Relaxed structures from a DFT study of the reaction O-H* + ZnEt2 → O-ZnEt* + C2H6 (first ligand exchange) on hydroxylated wurtzite ZnO(10-10), with 3.0 terminal OH, 3.0 bridging OH and 3.0 H2O per nm²

They can include metastable forms and reference structures, such as a clean host or a free molecule. Learned potentials proposed many of the starting structures, and made any amorphous part.

A slab (C4H42O80Zn65), relaxed in r2SCAN+rVV10 with the first 88 atoms held:
191
Lattice="12.9027 0 0 0 10.3924 0 0 0 30" pbc="T T F"
H 1.854 4.167 6.003
H 8.318 4.17 6.008
H 1.847 9.373 6
H 8.319 9.37 6.008
H 6.069 4.037 6.57
H 12.515 4.037 6.569
H 6.075 9.238 6.571
H 12.517 9.236 6.568
O 1.286 4.003 6.761
O 5.088 4.026 6.765
O 7.744 4.007 6.762
O 11.533 4.026 6.764
O 1.282 9.206 6.76
O 5.092 9.226 6.764
O 7.747 9.205 6.763
O 11.533 9.224 6.76
H 4.942 3.122 7.176
H 11.389 3.121 7.174
H 4.946 8.321 7.171
H 11.388 8.32 7.169
H 1.544 2.453 7.562
H 7.999 2.456 7.565
H 1.546 7.647 7.561
H 8.002 7.651 7.565
O 4.84 1.925 8.349
O 11.291 1.925 8.347
Zn 1.596 5.087 8.326
Zn 8.048 5.091 8.327
O 4.841 7.121 8.347
O 11.292 7.121 8.347
Zn 1.595 10.286 8.326
Zn 8.048 10.287 8.33
Zn 4.858 0.016 8.387
Zn 11.307 0.016 8.384
O 1.598 1.899 8.387
O 8.049 1.902 8.389
Zn 4.857 5.212 8.388
Zn 11.308 5.212 8.388
O 1.599 7.095 8.386
O 8.051 7.097 8.39
Zn 3.285 2.573 9.286
Zn 6.37 2.577 9.334
Zn 9.738 2.574 9.289
Zn 12.822 2.575 9.333
O 3.223 4.545 9.29
O 9.675 4.546 9.292
Zn 3.287 7.769 9.285
Zn 6.372 7.772 9.333
Zn 9.739 7.77 9.288
Zn 12.823 7.772 9.332
O 3.223 9.742 9.289
O 9.676 9.742 9.292
O 0.008 4.541 9.365
O 6.46 4.542 9.366
O 0.007 9.737 9.365
O 6.46 9.737 9.367
O 3.217 1.942 11.145
O 9.669 1.943 11.146
O 3.217 7.139 11.144
O 9.669 7.139 11.147
O 0 1.941 11.18
O 6.451 1.942 11.181
Zn 0.002 5.164 11.217
Zn 3.221 5.161 11.169
Zn 6.453 5.164 11.218
Zn 9.673 5.161 11.171
O 0 7.138 11.18
O 6.451 7.138 11.181
Zn 0.001 10.359 11.217
Zn 3.221 10.357 11.169
Zn 6.452 10.36 11.218
Zn 9.673 10.357 11.171
Zn 1.617 2.58 12.08
Zn 4.825 2.575 12.082
Zn 8.068 2.58 12.08
Zn 11.278 2.576 12.082
O 1.624 4.546 12.136
O 4.824 4.545 12.131
O 8.075 4.546 12.136
O 11.277 4.545 12.132
Zn 1.617 7.776 12.079
Zn 4.826 7.771 12.081
Zn 8.068 7.777 12.08
Zn 11.279 7.772 12.082
O 1.623 9.742 12.136
O 4.824 9.74 12.131
O 8.075 9.743 12.136
O 11.276 9.74 12.132
O 1.593 1.963 13.952
O 4.84 1.959 13.955
O 8.049 1.964 13.953
O 11.293 1.963 13.957
Zn 1.6 5.192 13.986
Zn 4.841 5.183 13.983
Zn 8.063 5.193 13.988
Zn 11.289 5.183 13.987
O 1.601 7.16 13.953
O 4.848 7.155 13.959
O 8.051 7.16 13.953
O 11.298 7.155 13.957
Zn 1.605 10.387 13.988
Zn 4.839 10.378 13.983
Zn 8.06 10.387 13.99
Zn 11.295 10.382 13.983
Zn 3.214 2.578 14.876
Zn 6.446 2.58 14.912
Zn 9.668 2.589 14.875
Zn 12.899 2.581 14.92
O 3.216 4.551 14.887
O 6.457 4.559 14.926
O 9.67 4.563 14.917
O 12.901 4.56 14.934
Zn 0.002 7.776 14.919
Zn 3.221 7.781 14.878
Zn 6.453 7.775 14.922
Zn 9.672 7.781 14.875
O 0.002 9.754 14.929
O 3.218 9.752 14.898
O 6.452 9.75 14.921
O 9.676 9.752 14.896
Zn 9.76 0.004 16.739
O 3.201 1.956 16.722
O 9.664 1.97 16.721
Zn 3.277 5.191 16.725
O 3.223 7.154 16.725
O 9.666 7.157 16.725
Zn 3.291 10.383 16.746
O 6.435 1.968 16.788
O 12.893 1.968 16.796
Zn 6.38 5.185 16.779
Zn 9.759 5.2 16.764
Zn 12.83 5.186 16.796
O 0.01 7.158 16.797
O 6.471 7.152 16.806
Zn 6.371 10.386 16.779
Zn 12.839 10.387 16.788
Zn 4.805 2.618 17.711
Zn 11.263 2.631 17.712
O 1.617 4.513 17.696
O 4.815 4.53 17.693
O 8.075 4.512 17.701
Zn 4.83 7.82 17.713
Zn 11.278 7.834 17.694
O 1.617 9.706 17.697
O 4.824 9.723 17.713
O 11.286 9.739 17.726
O 8.07 9.751 17.658
Zn 1.617 2.504 17.766
Zn 8.063 2.475 17.758
O 11.282 4.542 17.75
Zn 1.636 7.701 17.77
Zn 8.085 7.739 17.753
H 1.681 5.065 18.519
H 1.668 10.265 18.519
H 8.117 10.299 18.491
H 8.046 4.855 18.61
H 4.721 5.648 18.815
H 4.728 0.526 18.926
H 11.185 0.54 18.915
H 11.171 5.745 18.924
O 1.919 1.415 19.325
O 4.571 1.433 19.319
O 8.385 1.396 19.319
O 11.029 1.44 19.326
O 4.623 6.548 19.283
O 1.981 6.618 19.329
O 11.056 6.659 19.321
H 3.59 1.439 19.519
H 10.043 1.441 19.514
H 3.646 6.593 19.512
H 10.08 6.736 19.529
O 8.413 7.051 19.522
H 6.329 3.956 19.654
H 6.533 9.224 20.044
H 1.353 1.576 20.085
H 7.821 1.603 20.07
H 1.431 6.781 20.099
H 8.35 7.769 20.163
H 7.841 3.954 20.563
C 6.781 4.248 20.612
H 4.91 8.848 20.581
Zn 6.66 6.186 20.906
C 5.922 9.056 20.94
H 5.88 10.012 21.472
H 6.158 2.377 21.613
C 6.092 3.463 21.74
H 5.027 3.702 21.792
C 6.456 7.912 21.811
H 7.424 8.201 22.242
H 6.521 3.705 22.716
H 5.798 7.785 22.678

A slab (C4H42O80Zn65), relaxed in r2SCAN+rVV10 with the first 88 atoms held:
191
Lattice="12.9027 0 0 0 10.3924 0 0 0 30" pbc="T T F"
H 1.854 4.167 6.003
H 8.318 4.17 6.008
H 1.847 9.373 6
H 8.319 9.37 6.008
H 6.069 4.037 6.57
H 12.515 4.037 6.569
H 6.075 9.238 6.571
H 12.517 9.236 6.568
O 1.286 4.003 6.761
O 5.088 4.026 6.765
O 7.744 4.007 6.762
O 11.533 4.026 6.764
O 1.282 9.206 6.76
O 5.092 9.226 6.764
O 7.747 9.205 6.763
O 11.533 9.224 6.76
H 4.942 3.122 7.176
H 11.389 3.121 7.174
H 4.946 8.321 7.171
H 11.388 8.32 7.169
H 1.544 2.453 7.562
H 7.999 2.456 7.565
H 1.546 7.647 7.561
H 8.002 7.651 7.565
O 4.84 1.925 8.349
O 11.291 1.925 8.347
Zn 1.596 5.087 8.326
Zn 8.048 5.091 8.327
O 4.841 7.121 8.347
O 11.292 7.121 8.347
Zn 1.595 10.286 8.326
Zn 8.048 10.287 8.33
Zn 4.858 0.016 8.387
Zn 11.307 0.016 8.384
O 1.598 1.899 8.387
O 8.049 1.902 8.389
Zn 4.857 5.212 8.388
Zn 11.308 5.212 8.388
O 1.599 7.095 8.386
O 8.051 7.097 8.39
Zn 3.285 2.573 9.286
Zn 6.37 2.577 9.334
Zn 9.738 2.574 9.289
Zn 12.822 2.575 9.333
O 3.223 4.545 9.29
O 9.675 4.546 9.292
Zn 3.287 7.769 9.285
Zn 6.372 7.772 9.333
Zn 9.739 7.77 9.288
Zn 12.823 7.772 9.332
O 3.223 9.742 9.289
O 9.676 9.742 9.292
O 0.008 4.541 9.365
O 6.46 4.542 9.366
O 0.007 9.737 9.365
O 6.46 9.737 9.367
O 3.217 1.942 11.145
O 9.669 1.943 11.146
O 3.217 7.139 11.144
O 9.669 7.139 11.147
O 0 1.941 11.18
O 6.451 1.942 11.181
Zn 0.002 5.164 11.217
Zn 3.221 5.161 11.169
Zn 6.453 5.164 11.218
Zn 9.673 5.161 11.171
O 0 7.138 11.18
O 6.451 7.138 11.181
Zn 0.001 10.359 11.217
Zn 3.221 10.357 11.169
Zn 6.452 10.36 11.218
Zn 9.673 10.357 11.171
Zn 1.617 2.58 12.08
Zn 4.825 2.575 12.082
Zn 8.068 2.58 12.08
Zn 11.278 2.576 12.082
O 1.624 4.546 12.136
O 4.824 4.545 12.131
O 8.075 4.546 12.136
O 11.277 4.545 12.132
Zn 1.617 7.776 12.079
Zn 4.826 7.771 12.081
Zn 8.068 7.777 12.08
Zn 11.279 7.772 12.082
O 1.623 9.742 12.136
O 4.824 9.74 12.131
O 8.075 9.743 12.136
O 11.276 9.74 12.132
O 1.601 7.159 13.948
O 1.597 1.963 13.952
O 4.847 1.958 13.957
O 8.047 1.965 13.954
O 11.29 1.962 13.957
Zn 1.603 5.191 13.984
Zn 4.849 5.185 13.983
Zn 8.06 5.191 13.991
Zn 11.285 5.181 13.986
O 4.851 7.158 13.961
O 8.047 7.16 13.954
O 11.293 7.153 13.953
Zn 1.606 10.387 13.987
Zn 4.846 10.378 13.985
Zn 8.058 10.388 13.99
Zn 11.289 10.382 13.984
Zn 3.219 2.576 14.874
Zn 6.449 2.581 14.924
Zn 9.665 2.585 14.882
Zn 12.899 2.578 14.915
O 3.221 4.549 14.882
O 0.001 4.555 14.92
O 6.456 4.561 14.94
O 9.668 4.558 14.914
Zn 3.22 7.784 14.867
Zn 6.456 7.776 14.931
Zn 9.67 7.782 14.874
Zn 12.9 7.778 14.904
O 0.001 9.755 14.923
O 3.221 9.754 14.898
O 6.455 9.754 14.935
O 9.671 9.755 14.904
Zn 3.296 0.001 16.743
O 3.213 1.965 16.726
O 9.654 1.964 16.729
Zn 3.278 5.182 16.717
O 3.208 7.148 16.712
O 9.67 7.157 16.717
O 6.444 1.973 16.803
O 12.898 1.963 16.792
Zn 6.39 5.187 16.799
Zn 9.753 5.197 16.764
Zn 12.83 5.183 16.776
O 0.004 7.155 16.775
O 6.462 7.159 16.818
Zn 6.386 10.39 16.795
Zn 9.748 10.391 16.752
Zn 12.833 10.385 16.783
Zn 4.813 2.626 17.725
Zn 11.264 2.625 17.705
O 1.616 4.507 17.684
O 4.814 4.541 17.716
O 8.071 4.522 17.724
O 11.289 4.532 17.727
Zn 1.618 7.709 17.741
Zn 4.811 7.825 17.689
Zn 11.279 7.83 17.69
O 1.619 9.712 17.688
O 4.826 9.727 17.715
O 8.07 9.724 17.699
O 11.284 9.737 17.726
Zn 1.62 2.499 17.765
Zn 8.07 2.504 17.78
Zn 8.094 7.719 17.776
H 1.66 5.059 18.508
H 1.669 10.265 18.514
H 8.119 10.272 18.529
H 8.122 5.024 18.57
H 4.631 5.645 18.787
H 4.734 0.513 18.908
H 11.18 0.54 18.92
H 11.254 5.743 18.909
O 1.931 1.414 19.325
O 4.593 1.418 19.319
O 8.386 1.426 19.338
O 11.033 1.443 19.326
O 1.92 6.623 19.313
O 4.489 6.552 19.251
O 11.118 6.65 19.311
H 3.489 6.592 19.446
O 8.509 6.703 19.355
H 3.615 1.435 19.527
H 10.05 1.455 19.523
H 10.123 6.669 19.485
H 6.199 8.799 19.935
H 1.368 1.58 20.085
H 7.828 1.598 20.102
H 1.368 6.793 20.081
H 6.4 4.125 20.177
H 8.157 7.093 20.163
H 3.93 4.22 20.679
Zn 6.057 6.491 20.938
C 6.228 8.443 20.977
C 6.046 4.551 21.129
H 8.356 8.918 21.248
H 5.276 8.792 21.402
H 4.675 2.887 21.548
C 4.662 3.977 21.457
C 7.385 9.126 21.712
H 7.279 10.217 21.729
H 6.773 4.233 21.884
H 4.271 4.378 22.396
H 7.458 8.796 22.751

A slab (C4H42O80Zn65), relaxed in r2SCAN+rVV10 with the first 88 atoms held:
191
Lattice="12.9027 0 0 0 10.3924 0 0 0 30" pbc="T T F"
H 1.854 4.167 6.003
H 8.318 4.17 6.008
H 1.847 9.373 6
H 8.319 9.37 6.008
H 6.069 4.037 6.57
H 12.515 4.037 6.569
H 6.075 9.238 6.571
H 12.517 9.236 6.568
O 1.286 4.003 6.761
O 5.088 4.026 6.765
O 7.744 4.007 6.762
O 11.533 4.026 6.764
O 1.282 9.206 6.76
O 5.092 9.226 6.764
O 7.747 9.205 6.763
O 11.533 9.224 6.76
H 4.942 3.122 7.176
H 11.389 3.121 7.174
H 4.946 8.321 7.171
H 11.388 8.32 7.169
H 1.544 2.453 7.562
H 7.999 2.456 7.565
H 1.546 7.647 7.561
H 8.002 7.651 7.565
O 4.84 1.925 8.349
O 11.291 1.925 8.347
Zn 1.596 5.087 8.326
Zn 8.048 5.091 8.327
O 4.841 7.121 8.347
O 11.292 7.121 8.347
Zn 1.595 10.286 8.326
Zn 8.048 10.287 8.33
Zn 4.858 0.016 8.387
Zn 11.307 0.016 8.384
O 1.598 1.899 8.387
O 8.049 1.902 8.389
Zn 4.857 5.212 8.388
Zn 11.308 5.212 8.388
O 1.599 7.095 8.386
O 8.051 7.097 8.39
Zn 3.285 2.573 9.286
Zn 6.37 2.577 9.334
Zn 9.738 2.574 9.289
Zn 12.822 2.575 9.333
O 3.223 4.545 9.29
O 9.675 4.546 9.292
Zn 3.287 7.769 9.285
Zn 6.372 7.772 9.333
Zn 9.739 7.77 9.288
Zn 12.823 7.772 9.332
O 3.223 9.742 9.289
O 9.676 9.742 9.292
O 0.008 4.541 9.365
O 6.46 4.542 9.366
O 0.007 9.737 9.365
O 6.46 9.737 9.367
O 3.217 1.942 11.145
O 9.669 1.943 11.146
O 3.217 7.139 11.144
O 9.669 7.139 11.147
O 0 1.941 11.18
O 6.451 1.942 11.181
Zn 0.002 5.164 11.217
Zn 3.221 5.161 11.169
Zn 6.453 5.164 11.218
Zn 9.673 5.161 11.171
O 0 7.138 11.18
O 6.451 7.138 11.181
Zn 0.001 10.359 11.217
Zn 3.221 10.357 11.169
Zn 6.452 10.36 11.218
Zn 9.673 10.357 11.171
Zn 1.617 2.58 12.08
Zn 4.825 2.575 12.082
Zn 8.068 2.58 12.08
Zn 11.278 2.576 12.082
O 1.624 4.546 12.136
O 4.824 4.545 12.131
O 8.075 4.546 12.136
O 11.277 4.545 12.132
Zn 1.617 7.776 12.079
Zn 4.826 7.771 12.081
Zn 8.068 7.777 12.08
Zn 11.279 7.772 12.082
O 1.623 9.742 12.136
O 4.824 9.74 12.131
O 8.075 9.743 12.136
O 11.276 9.74 12.132
O 1.595 1.962 13.95
O 4.845 1.958 13.955
O 8.048 1.962 13.952
O 11.29 1.959 13.956
Zn 1.604 5.194 13.983
Zn 4.845 5.187 13.981
Zn 8.06 5.191 13.989
Zn 11.291 5.184 13.982
O 1.601 7.162 13.953
O 4.848 7.16 13.961
O 8.048 7.16 13.955
O 11.293 7.157 13.958
Zn 1.607 10.386 13.989
Zn 4.845 10.377 13.986
Zn 8.058 10.386 13.991
Zn 11.289 10.379 13.986
Zn 3.217 2.58 14.869
Zn 6.449 2.579 14.918
Zn 9.666 2.582 14.88
Zn 12.897 2.579 14.912
O 0.002 4.557 14.921
O 3.22 4.553 14.885
O 6.453 4.558 14.926
O 9.674 4.555 14.9
Zn 3.22 7.787 14.874
Zn 6.454 7.777 14.93
Zn 9.667 7.78 14.882
Zn 12.9 7.779 14.913
O 0.001 9.755 14.928
O 3.221 9.757 14.904
O 6.455 9.755 14.936
O 9.671 9.752 14.907
O 3.208 1.967 16.719
O 9.655 1.953 16.725
Zn 3.285 5.193 16.72
Zn 9.757 5.194 16.744
O 3.214 7.158 16.724
O 9.661 7.159 16.73
Zn 3.302 0.003 16.751
O 6.443 1.968 16.797
O 12.892 1.963 16.788
Zn 6.395 5.188 16.783
Zn 12.832 5.187 16.776
O 0.003 7.16 16.789
O 6.454 7.161 16.814
Zn 6.386 10.386 16.799
Zn 9.745 10.381 16.756
Zn 12.831 10.384 16.787
Zn 4.813 2.642 17.698
Zn 11.259 2.627 17.699
O 1.618 4.514 17.68
O 8.077 4.507 17.674
O 11.289 4.535 17.724
O 4.82 4.555 17.709
Zn 4.815 7.83 17.7
Zn 11.272 7.827 17.701
O 1.619 9.715 17.695
O 4.829 9.734 17.729
O 8.068 9.705 17.711
O 11.284 9.735 17.733
Zn 1.614 2.506 17.751
Zn 8.07 2.506 17.772
Zn 1.622 7.713 17.752
Zn 8.078 7.704 17.794
H 1.667 5.059 18.507
H 8.157 5.071 18.494
H 1.67 10.268 18.52
H 8.118 10.268 18.532
H 4.694 5.656 18.834
H 11.177 0.542 18.918
H 4.723 0.565 18.939
H 11.232 5.732 18.901
O 1.92 1.436 19.321
O 8.372 1.413 19.326
O 11.028 1.447 19.324
O 4.563 1.477 19.313
O 1.956 6.618 19.314
O 4.539 6.559 19.294
O 8.454 6.565 19.302
O 11.087 6.634 19.316
H 3.579 1.479 19.505
H 10.046 1.455 19.52
H 3.531 6.593 19.453
H 10.1 6.631 19.501
H 6.498 4.176 19.863
H 1.349 1.591 20.078
H 7.797 1.586 20.078
H 7.939 6.602 20.117
H 1.437 6.81 20.1
H 3.395 8.902 20.226
H 5.834 9.463 20.285
H 5.012 4.042 20.777
C 6.097 4.123 20.88
Zn 5.822 7.086 21.18
C 5.375 8.98 21.157
C 3.864 9.241 21.156
H 6.439 3.177 21.318
H 3.625 10.304 21.26
C 6.51 5.335 21.717
H 7.602 5.357 21.826
H 3.357 8.719 21.974
H 5.833 9.457 22.03
H 6.143 5.209 22.744

A slab (C4H42O80Zn65), relaxed in r2SCAN+rVV10 with the first 88 atoms held:
191
Lattice="12.9027 0 0 0 10.3924 0 0 0 30" pbc="T T F"
H 1.854 4.167 6.003
H 8.318 4.17 6.008
H 1.847 9.373 6
H 8.319 9.37 6.009
H 6.069 4.037 6.57
H 12.515 4.037 6.569
H 6.075 9.238 6.571
H 12.516 9.236 6.568
O 1.286 4.004 6.761
O 5.088 4.026 6.765
O 7.744 4.007 6.762
O 11.533 4.026 6.764
O 1.282 9.206 6.76
O 5.092 9.226 6.764
O 7.748 9.205 6.763
O 11.533 9.224 6.76
H 4.942 3.122 7.176
H 11.389 3.121 7.174
H 4.946 8.321 7.171
H 11.388 8.32 7.169
H 1.544 2.453 7.562
H 7.999 2.456 7.565
H 1.546 7.647 7.561
H 8.002 7.651 7.565
O 4.84 1.925 8.349
O 11.291 1.925 8.347
Zn 1.596 5.087 8.326
Zn 8.048 5.091 8.327
O 4.842 7.121 8.347
O 11.292 7.121 8.347
Zn 1.596 10.286 8.326
Zn 8.048 10.287 8.33
Zn 4.858 0.016 8.388
Zn 11.308 0.016 8.384
O 1.598 1.9 8.387
O 8.049 1.902 8.39
Zn 4.858 5.212 8.388
Zn 11.308 5.212 8.388
O 1.599 7.095 8.386
O 8.051 7.097 8.39
Zn 3.285 2.573 9.286
Zn 6.37 2.577 9.334
Zn 9.738 2.574 9.288
Zn 12.822 2.575 9.333
O 3.223 4.545 9.29
O 9.675 4.546 9.292
Zn 3.287 7.769 9.285
Zn 6.372 7.772 9.333
Zn 9.739 7.77 9.288
Zn 12.823 7.772 9.332
O 3.223 9.742 9.289
O 9.676 9.742 9.292
O 0.008 4.541 9.365
O 6.46 4.542 9.366
O 0.007 9.737 9.365
O 6.46 9.737 9.367
O 3.217 1.942 11.145
O 9.669 1.943 11.146
O 3.217 7.139 11.144
O 9.669 7.139 11.147
O 0 1.941 11.18
O 6.451 1.942 11.182
Zn 0.002 5.164 11.217
Zn 3.221 5.161 11.169
Zn 6.453 5.164 11.218
Zn 9.673 5.161 11.171
O 0 7.138 11.18
O 6.451 7.138 11.181
Zn 0.001 10.359 11.217
Zn 3.221 10.357 11.169
Zn 6.452 10.36 11.218
Zn 9.673 10.357 11.171
Zn 1.617 2.58 12.08
Zn 4.825 2.576 12.082
Zn 8.068 2.58 12.08
Zn 11.278 2.576 12.082
O 1.624 4.546 12.136
O 4.824 4.545 12.131
O 8.075 4.546 12.136
O 11.277 4.545 12.132
Zn 1.617 7.776 12.079
Zn 4.826 7.771 12.081
Zn 8.068 7.777 12.08
Zn 11.279 7.772 12.082
O 1.624 9.742 12.136
O 4.824 9.74 12.131
O 8.075 9.743 12.136
O 11.276 9.74 12.132
O 1.597 1.963 13.952
O 4.846 1.959 13.957
O 8.046 1.965 13.955
O 11.29 1.962 13.956
Zn 1.6 5.193 13.982
Zn 4.846 5.184 13.982
Zn 8.061 5.192 13.989
Zn 11.287 5.184 13.986
O 1.601 7.161 13.952
O 4.849 7.157 13.96
O 8.049 7.16 13.953
O 11.296 7.156 13.956
Zn 1.605 10.387 13.986
Zn 4.845 10.378 13.984
Zn 8.059 10.389 13.989
Zn 11.29 10.382 13.984
Zn 3.219 2.577 14.876
Zn 6.447 2.578 14.926
Zn 9.665 2.586 14.879
Zn 12.898 2.581 14.913
O 3.217 4.549 14.878
O 0 4.559 14.926
O 6.457 4.557 14.93
O 9.67 4.56 14.912
Zn -0.001 7.777 14.915
Zn 3.221 7.783 14.874
Zn 6.454 7.779 14.924
Zn 9.67 7.783 14.875
O 0.001 9.754 14.925
O 3.22 9.754 14.896
O 6.455 9.756 14.932
O 9.672 9.755 14.903
Zn 9.752 0.002 16.75
O 3.211 1.963 16.727
O 9.656 1.967 16.726
Zn 3.273 5.186 16.711
O 3.218 7.15 16.721
O 9.668 7.159 16.721
Zn 3.294 10.391 16.74
O 6.442 1.973 16.808
O 12.895 1.965 16.788
Zn 6.391 5.185 16.785
Zn 9.753 5.198 16.759
Zn 12.828 5.188 16.785
O 0.007 7.159 16.792
O 6.464 7.156 16.805
Zn 6.381 10.391 16.792
Zn 12.833 10.385 16.783
Zn 4.812 2.623 17.738
Zn 11.264 2.63 17.702
O 1.616 4.511 17.688
O 4.811 4.538 17.691
O 8.073 4.524 17.714
O 11.284 4.538 17.734
Zn 4.825 7.817 17.698
Zn 11.275 7.832 17.697
O 1.617 9.709 17.689
O 4.823 9.721 17.707
O 8.071 9.727 17.691
O 11.284 9.739 17.728
Zn 1.617 2.502 17.758
Zn 8.07 2.503 17.78
Zn 1.63 7.706 17.758
Zn 8.088 7.72 17.77
H 1.675 5.061 18.512
H 1.664 10.268 18.512
H 8.123 10.276 18.52
H 8.105 5.022 18.563
H 4.686 5.622 18.769
H 4.71 0.502 18.908
H 11.191 0.545 18.918
H 11.205 5.743 18.914
O 1.905 1.413 19.322
O 4.558 1.404 19.319
O 8.404 1.423 19.333
O 11.043 1.449 19.324
O 4.585 6.52 19.27
O 1.972 6.627 19.324
O 11.064 6.649 19.316
O 8.426 6.718 19.376
H 3.577 1.417 19.516
H 10.057 1.458 19.514
H 3.597 6.574 19.479
H 10.072 6.674 19.493
H 6.405 3.84 19.765
H 6.46 8.941 19.842
H 1.326 1.572 20.072
H 7.864 1.618 20.105
H 1.422 6.794 20.094
H 8.076 7.116 20.183
H 4.886 8.881 20.605
H 4.982 3.787 20.76
C 6.04 4.078 20.774
C 5.956 8.951 20.816
Zn 6.133 6.006 21.034
H 6.131 9.941 21.247
H 6.619 2.158 21.675
C 6.43 7.812 21.724
C 6.791 3.233 21.809
H 7.87 3.409 21.767
H 7.483 7.965 21.996
H 5.9 7.869 22.683
H 6.477 3.466 22.829

A slab (C2H36O80Zn65), relaxed in r2SCAN+rVV10 with the first 88 atoms held:
183
Lattice="12.9027 0 0 0 10.3924 0 0 0 30" pbc="T T F"
H 1.854 4.167 6.003
H 8.318 4.17 6.008
H 1.847 9.373 6
H 8.319 9.37 6.008
H 6.069 4.037 6.57
H 12.515 4.037 6.569
H 6.075 9.238 6.571
H 12.517 9.236 6.568
O 1.286 4.003 6.761
O 5.088 4.026 6.765
O 7.744 4.007 6.762
O 11.533 4.026 6.764
O 1.282 9.206 6.76
O 5.092 9.226 6.764
O 7.747 9.205 6.763
O 11.533 9.224 6.76
H 4.942 3.122 7.176
H 11.389 3.121 7.174
H 4.946 8.321 7.171
H 11.388 8.32 7.169
H 1.544 2.453 7.562
H 7.999 2.456 7.565
H 1.546 7.647 7.561
H 8.002 7.651 7.565
O 4.84 1.925 8.349
O 11.291 1.925 8.347
Zn 1.596 5.087 8.326
Zn 8.048 5.091 8.327
O 4.841 7.121 8.347
O 11.292 7.121 8.347
Zn 1.595 10.286 8.326
Zn 8.048 10.287 8.33
Zn 4.858 0.016 8.387
Zn 11.307 0.016 8.384
O 1.598 1.899 8.387
O 8.049 1.902 8.389
Zn 4.857 5.212 8.388
Zn 11.308 5.212 8.388
O 1.599 7.095 8.386
O 8.051 7.097 8.39
Zn 3.285 2.573 9.286
Zn 6.37 2.577 9.334
Zn 9.738 2.574 9.289
Zn 12.822 2.575 9.333
O 3.223 4.545 9.29
O 9.675 4.546 9.292
Zn 3.287 7.769 9.285
Zn 6.372 7.772 9.333
Zn 9.739 7.77 9.288
Zn 12.823 7.772 9.332
O 3.223 9.742 9.289
O 9.676 9.742 9.292
O 0.008 4.541 9.365
O 6.46 4.542 9.366
O 0.007 9.737 9.365
O 6.46 9.737 9.367
O 3.217 1.942 11.145
O 9.669 1.943 11.146
O 3.217 7.139 11.144
O 9.669 7.139 11.147
O 0 1.941 11.18
O 6.451 1.942 11.181
Zn 0.002 5.164 11.217
Zn 3.221 5.161 11.169
Zn 6.453 5.164 11.218
Zn 9.673 5.161 11.171
O 0 7.138 11.18
O 6.451 7.138 11.181
Zn 0.001 10.359 11.217
Zn 3.221 10.357 11.169
Zn 6.452 10.36 11.218
Zn 9.673 10.357 11.171
Zn 1.617 2.58 12.08
Zn 4.825 2.575 12.082
Zn 8.068 2.58 12.08
Zn 11.278 2.576 12.082
O 1.624 4.546 12.136
O 4.824 4.545 12.131
O 8.075 4.546 12.136
O 11.277 4.545 12.132
Zn 1.617 7.776 12.079
Zn 4.826 7.771 12.081
Zn 8.068 7.777 12.08
Zn 11.279 7.772 12.082
O 1.623 9.742 12.136
O 4.824 9.74 12.131
O 8.075 9.743 12.136
O 11.276 9.74 12.132
O 1.601 1.961 13.954
O 4.845 1.96 13.958
O 8.052 1.962 13.951
O 11.292 1.96 13.956
Zn 1.611 5.187 13.991
Zn 4.839 5.183 13.984
Zn 8.06 5.192 13.989
Zn 11.292 5.181 13.984
O 1.601 7.157 13.951
O 4.845 7.155 13.954
O 8.048 7.16 13.954
O 11.289 7.152 13.952
Zn 1.613 10.383 13.991
Zn 4.835 10.379 13.989
Zn 8.056 10.385 13.991
Zn 11.286 10.381 13.982
Zn 3.22 2.571 14.881
Zn 6.454 2.585 14.909
Zn 9.668 2.585 14.877
Zn 12.899 2.573 14.912
O 0.002 4.55 14.922
O 3.223 4.545 14.903
O 6.453 4.563 14.931
O 9.672 4.558 14.906
Zn 3.22 7.793 14.867
Zn 6.448 7.776 14.916
Zn 9.669 7.778 14.878
Zn 12.897 7.777 14.903
O 3.223 9.764 14.921
O 6.45 9.754 14.93
O 9.67 9.75 14.904
O 12.9 9.753 14.911
O 3.215 1.956 16.741
O 9.668 1.957 16.723
Zn 3.309 5.2 16.742
O 3.231 7.157 16.707
O 9.664 7.159 16.728
Zn 9.758 10.385 16.747
O 0.003 1.956 16.795
O 6.459 1.964 16.785
Zn 6.386 5.201 16.789
Zn 9.754 5.195 16.752
Zn 12.826 5.187 16.778
O 6.446 7.173 16.799
O 12.88 7.151 16.771
Zn 3.233 10.365 16.8
Zn 6.374 10.383 16.786
Zn 12.875 10.359 16.779
Zn 1.625 2.541 17.712
Zn 4.832 2.645 17.67
Zn 11.271 2.627 17.696
O 1.62 4.541 17.681
O 4.836 4.549 17.736
O 8.071 4.518 17.693
O 11.284 4.535 17.736
Zn 1.62 7.728 17.7
Zn 4.812 7.845 17.703
Zn 11.273 7.832 17.702
O 1.602 9.708 17.712
O 8.07 9.718 17.69
O 11.296 9.743 17.733
Zn 8.08 2.51 17.758
Zn 8.076 7.711 17.762
O 4.823 9.759 17.754
H 1.664 5.114 18.498
H 8.122 5.071 18.517
H 8.123 10.274 18.513
H 4.738 0.535 18.872
H 11.175 0.527 18.886
H 11.186 5.74 18.914
H 4.719 5.759 18.92
O 4.652 1.447 19.311
O 8.393 1.432 19.326
O 11.047 1.429 19.315
O 1.915 6.637 19.283
O 8.383 6.626 19.326
O 11.038 6.644 19.322
O 4.56 6.661 19.323
H 10.067 1.452 19.519
O 1.859 1.679 19.466
H 3.57 6.671 19.491
H 10.055 6.655 19.514
Zn 1.244 10.148 19.545
H 3.706 1.522 19.564
H 1.35 6.846 20.033
H 7.818 1.592 20.079
H 7.817 6.791 20.084
H 1.49 2.167 20.209
H 12.651 8.657 20.901
C 0.553 9.349 21.173
H 1.347 8.74 21.619
H 12.159 0.611 21.756
C 0.048 10.384 22.182
H 0.849 0.662 22.506
H 12.548 9.911 23.083
